Calculated properties

Within GGA-PBEsol, tetragonal Pb3ZrTi2O9 in P4mm, no. 99 (under biaxial strain of +2% in the (001) plane, other dimensions fixed) is found to have a mean nearest-neighbour (NN) spacing of 2.056 angstrom, a d_min(Zr–first shell) of 1.963 angstrom and a d_max from Zr to its first coordination shell of 2.073 angstrom.